First-principles data

LAK on r2SCAN geometries run on amorphous In-Zn oxide (In:Zn = 2:1), In atom (bonded to 5 O and 1 H; to 6 O without the defect; 1.98 Å from the defect) at interstitial H (charge -1; as H on metal; nearest metals Zn at 2.0 Å, In at 2.0 Å, Zn at 2.0 Å, Zn at 2.3 Å and Zn at 3.1 Å) (remark: such values missed their lab check, which had only other elements; a learned potential made the glass; it may ionize in a larger cell; usually not the lowest form at this charge) finished: quadrupole coupling constant C_Q of ¹¹⁵In = -150 MHz
HSE06 on r2SCAN geometries run on a-In-Ga-O (cation ratio In:Ga = 1:2), In atom (neighbours O at 2.15, 2.24, 2.25, 2.26 and 2.33 Å; H at 1.77 Å; nearest metal Ga at 3.29 Å; 1.77 Å from the defect) at interstitial H (charge -1; as H on metal; nearest metals In at 1.8 Å, Ga at 2.3 Å, Ga at 2.5 Å, In at 3.0 Å and In at 3.1 Å) (remark: such values missed their lab check, which had only other elements; a learned potential made the glass; usually not the lowest form at this charge; the sign means little, as η is near 1) finished: quadrupole coupling constant C_Q of ¹¹⁵In = 275 MHz, quadrupolar asymmetry parameter ηQ = 0.96